Simulation summary

When Th(CN2)2 (I4/mmm) (gap: own, wavelength: 589, thickness: 500) is calculated with r2SCAN, the calculated absorption onset relative to the band gap is 0.45 eV, the calculated E_P at the smallest direct gap is 0.00 eV, the spread in the absorption edge across light polarizations is 0.42 eV, the α at λ = 589 nm is 0.00 per μm, the photovoltaic efficiency limit for an absorber thickness of 500 nm is 1.4 % and the n(589 nm) is 2.37. We ran r²SCAN+rVV10 on Na2AuBi (Cmcm) and found that its crystal density is 7.19 g cm⁻³, its energy above the convex hull of competing phases is -20 meV/atom and its cohesive energy E_c is 2.57 eV/atom. When KNa2Cu3Bi2 (R-3m) is calculated with r2SCAN, the crystal density is 5.71 g cm⁻³, the energy above the convex hull of competing phases is 110 meV/atom and the cohesive energy E_c is 2.59 eV/atom. We ran a calculation of effective masses (r²SCAN on HSE06's structure, without spin-orbit coupling) on magnesium orthosilicate (I4/mmm) and found that its avg. m_h* is 1.29 m_e, its m*_DOS,e is 0.44 m_e, its lightest principal electron mass is 0.42 m_e, its maximum directional electron effective mass is 0.52 m_e, its energy of the next band above the CBM at the same k-point, relative to the CBM is 3.13 eV and its hole density-of-states effective mass is 2.59 m_e. When Ta2O3F4 (Cmcm) is calculated with HSE06, the static dielectric constant κ is 17.3. We ran HSE06 on bismuth sodium titanate (R3) and found that its volume per atom is 11.7 Å3/atom. When Cs2GeO3 (C2/m) is calculated with r²SCAN+rVV10, the static dielectric constant κ is 8.0. We ran r²SCAN+rVV10 on CaHfS3 (Pnma) and found that its hole effective mass in the heaviest direction is 2.06 m_e, its separation ΔE between the top valence band and the next lower band at the hole band edge is 0.20 eV, its minimum CB to CB+1 separation ΔE_min around the CBM is 0.14 eV, its closest approach in energy of the top valence band to the next lower band around the VBM is 0.02 eV, its energy separation between the CBM and the opposite-spin conduction band edge is 0.00 eV and its absolute VBM offset between spin channels is 0.00 eV. We ran r²SCAN+rVV10, from the Fermi surface on Lu4GeC2Sb (P-6m2) and found that its average Drude plasma frequency is 4.84 eV. When LiMgSi (F-43m) is calculated with phonons alone in r²SCAN, at 300 K, the r2SCAN electron mean free path at 300 K is 6.9 nm. When Ti2CH2 (P-3m1) is calculated with r2SCAN, the crystal density is 4.39 g cm⁻³, the energy above the convex hull of competing phases is -101 meV/atom, the cohesive energy E_c is 5.17 eV/atom and the density of states at the Fermi level is 0.17 per eV per atom. When V3Sn (Pm-3n) is calculated with r2SCAN, the maximum on-site magnetic moment is 1.51 μB, the magnetic polarization J is 0.00 T, the magnitude of the spin polarisation P at the Fermi energy is 0.0 % and the E(lowest non-FM order) − E(FM) is -55 meV per magnetic atom. When cubic zinc peroxide is calculated with r2SCAN, the net magnetization is 0.00 Bohr magnetons per atom. We ran r²SCAN, for the best-conducting or the mean polarisation on SrCaPd (Pnma) and found that its lowest plasmon energy (best-conducting or mean polarization) is 6.56 eV. When Ga3SbSe2Br2 (Imm2) is calculated with a calculation of effective masses (r²SCAN on HSE06's structure, without spin-orbit coupling), the m_h* along the lightest direction is 0.12 m_e, the separation ΔE between the top valence band and the next lower band at the hole band edge is 0.91 eV, the minimum CB to CB+1 separation ΔE_min around the CBM is 0.55 eV, the closest approach in energy of the top valence band to the next lower band around the VBM is 0.76 eV and the larger of mean m_e* and mean m_h* at the r²SCAN level is 0.37 m_e. We ran r2SCAN on CuGa (P213) and found that its width of the hyperbolic energy window is 0.00 eV, its C* (CIE L*C*h) is 1, its perceptual lightness L* is 91, its a* is -1, its b* (yellowness/blueness) is 0.00 and its minimum principal-axis plasma energy ħω_p,min is 4.21 eV.